tungsten trioxide (P2₁/c) by DFT (r2SCAN) => elastic constant C11 167 GPa, elastic constant C12 7.0 GPa, elastic constant C13 52.2 GPa, elastic constant C22 93.4 GPa, elastic constant C23 6.7 GPa, elastic constant C33 93.2 GPa